PET-OMAD-S (machine-learned potential) run on SrCu2Sb2 (space group P4/nmm, tetragonal), (100) surface plane, 4.5-Å-thick slab finished: surface energy = 0.60 J/m2
vdW-DF-cx run on LuPd3 (space group Pm-3m), Ti substituting for Lu, 12.5% Ti (remark: doubtful) finished: density of states within about 0.4 eV of the Fermi level = 0.415 states/eV per atom
HSE06@PBE run on monoclinic hafnium(IV) oxide (space group P21/c, monoclinic), (010) surface plane, 10.3-Å-thick slab finished: calculated band gap = 3.23 eV; vs experiment: bulk HfO2 (monoclinic, P21/c): band gap = 5.7 eV
PBE+D3(BJ) run on alpha-titanous chloride (space group R-3, rhombohedral), nanosheet, 1-layer slab finished: formation energy = -1.66 eV/atom